{"compound": "Hf6Al2CN", "space_group": "C2/m", "method": "PBE", "remark": "doubtful: it includes the strain energy of another functional's geometry", "alloy formation enthalpy from the Cmcm parent compounds Hf3AlN and Hf3AlC [meV per atom]": -0.750}